Computed values

r²SCAN gives the Hf self-interstitial (Hf$_{i}$) in baddeleyite-type hafnium oxide (spin magnetic moments of 0 and 1 μB in charge states 0 and -1, respectively) (remark: one vibration describes it poorly; from an extrapolated curve; such values missed their lab check) a Huang Rhys factor (charge -1, from the geometry of charge 0) of 52.
DD-r²SCAN predicts that F at the N position (FN) in hexagonal gallium nitride (spin magnetic moments of 0 and 1 μB in charge states +2 and +1, respectively) (remark: one charge is never the lowest (negative U); one vibration describes it poorly; such values missed their lab check) has a Huang Rhys factor (charge +2, from the geometry of charge +1) of 40, an effective phonon energy (charge +2, along the +2/+1 configuration coordinate) of 31 meV, an effective phonon energy (charge +1, along the +2/+1 configuration coordinate) of 30 meV and an emission width at 0 K (hole capture at charge +1) of 0.49 eV.